DFT results

At the r²SCAN (VASP) level, Se on Si's site at the triple Shockley stacking fault (5,3) on (0001) in SiC in P63mc (4H polytype, Zhdanov numbers counted towards the Si face, charge 0, relative to its cubic site in the bulk) (remark: not checked against measurements; a lower structure may be missing) shows a relative energy of the site in a cubic-stacked layer 0.9 Å from the fault centre towards the anion-terminated face of 0.051 eV, a site energy at 1.6 Å from the fault center toward the cation face (hexagonal stacking) of 0.208 eV, a relative energy of the site in a cubic-stacked layer 3.5 Å from the fault centre towards the anion-terminated face of 0.061 eV, a relative energy of the site with local cubic stacking 4.1 Å from the fault midplane on the cation-face side of -0.032 eV and a site energy at 14.2 Å from the fault center toward the cation face (hexagonal stacking) of 0.286 eV. According to r²SCAN (VASP), interstitial Cu at the coherent twin boundary on (111) in gallium arsenide in F-43m (rotation-related twin domains, q = +1, E − E$_{bulk}$, with E$_{bulk}$ at its most stable bulk site on the polar boundary's lower-energy side) (remark: not checked against measurements; uncertain by about 0.005 eV from the potential step across the fault) has a defect site energy at a distance of 3.7 Å from the central plane of the fault in the cation-face direction (coordination: 4 As) of -0.015 eV, an E$_{site}$ (4.6 Å from the fault midplane toward the cation face, neighbors: 3 As + 3 Ga) of 0.012 eV, a relative energy of the site coordinated by 3 As and 3 Ga atoms, 5.2 Å from the fault centre towards the anion-terminated face of 0.021 eV and an E$_{site}$ (6.7 Å from the fault midplane toward the cation face, neighbors: 3 As + 3 Ga) of 0.009 eV. At the PBEsol on rescaled r²SCAN geometries (VASP) level, In on Ge's site at the I3 (T2) stacking fault on (0001) in germanium in P6$_3$/mmc (charge q = -1, vs. the same site in the bulk crystal) (remark: not checked against measurements) shows a relative energy of the site with local hexagonal stacking at a distance of 1.2 Å from the middle of the fault of -0.001 eV and a segregation energy in a cubic-stacked layer 2.1 Å from the fault centre of 0.020 eV. At the r²SCAN (VASP) level, Pb on Si's site at the I3 (T2) stacking fault on (0001) in silicon in P6$_3$/mmc (charge q = 0, vs. the same site in the bulk crystal) (remark: not checked against measurements) shows a relative energy of the site with local hexagonal stacking at a distance of 1.2 Å from the middle of the fault of 0.006 eV, a segregation energy in a cubic-stacked layer 2.0 Å from the fault centre of 0.069 eV, a segregation energy in a cubic-stacked layer 4.3 Å from the fault centre of 0.070 eV, a relative energy of the site with local hexagonal stacking at a distance of 5.1 Å from the middle of the fault of 0.016 eV and a relative energy of the site with local hexagonal stacking at a distance of 13.8 Å from the middle of the fault of -0.001 eV. According to PBEsol on rescaled r²SCAN geometries (VASP), Ga on Ag's site at the intrinsic stacking fault on (111) in silver in Fm-3m (referenced to the corresponding site in the bulk crystal) (remark: not checked against measurements) has a relative energy of the site with local hexagonal stacking at a distance of 1.2 Å from the middle of the fault of -0.036 eV and a segregation energy in a cubic-stacked layer 3.6 Å from the fault centre of -0.012 eV. According to PBEsol on rescaled r²SCAN geometries (VASP), Ta on Al's site at the antiphase boundary on (111) in scandium trialuminide in Pm-3m (displacement vector 1/2[1-10], relative to its bulk site) (remark: not checked against measurements) has a site energy at 1.1 Å from the fault center with 8 Al and 4 Sc neighbors of -0.174 eV and a site energy at 1.1 Å from the fault center with 9 Al and 3 Sc neighbors of -1.291 eV. At the r²SCAN (VASP) level, the P vacancy at the coherent twin boundary on (111) in indium phosphide in F-43m (polar rotation twin boundary, defect charge +1, with respect to the same defect in the bulk on the lower-energy side) (remark: not checked against measurements; uncertain by about 0.005 eV from the potential step across the fault) shows a site energy at 1.3 Å from the fault center toward the cation face (hexagonal stacking) of -0.020 eV, a relative energy of the site in a cubic-stacked layer 2.1 Å from the fault centre towards the anion-terminated face of 0.001 eV, a relative energy of the site with local cubic stacking 4.7 Å from the fault midplane on the cation-face side of 0.000 eV and a relative energy of the site in a cubic-stacked layer 5.6 Å from the fault centre towards the anion-terminated face of 0.025 eV. At the RPBE on rescaled r²SCAN geometries (VASP) level, interstitial B at the intrinsic stacking fault on (111) in aluminum in Fm-3m (with respect to its lowest-energy site in the bulk) (remark: not checked against measurements) shows a site energy at 0.0 Å from the fault center with 6 Al neighbors of -0.431 eV. According to PBEsol on rescaled r²SCAN geometries (VASP), Ta on Ru's site at the intrinsic stacking fault on (111) in Ru in Fm-3m (relative to its site in the bulk) (remark: not checked against measurements) has a relative energy of the site with local hexagonal stacking at a distance of 1.1 Å from the middle of the fault of 0.218 eV, a segregation energy in a cubic-stacked layer 3.2 Å from the fault centre of 0.045 eV and a segregation energy in a cubic-stacked layer 5.4 Å from the fault centre of -0.047 eV. At the PBEsol on rescaled r²SCAN geometries (VASP) level, Se on P's site at the coherent twin boundary on (111) in gallium phosphide in F-43m (polar rotation twin boundary, defect charge +1, with respect to the same defect in the bulk on the lower-energy side) (remark: not checked against measurements; uncertain by about 0.005 eV from the potential step across the fault) shows a site energy at 1.2 Å from the fault center toward the cation face (hexagonal stacking) of -0.024 eV and a relative energy of the site in a cubic-stacked layer 2.0 Å from the fault centre towards the anion-terminated face of -0.001 eV. According to PBEsol on rescaled r²SCAN geometries (VASP), Ge on Au's site at the intrinsic stacking fault on (111) in Au in Fm-3m (relative to its site in the bulk) (remark: not checked against measurements) has a relative energy of the site with local hexagonal stacking at a distance of 1.2 Å from the middle of the fault of -0.079 eV and a segregation energy in a cubic-stacked layer 3.6 Å from the fault centre of -0.043 eV.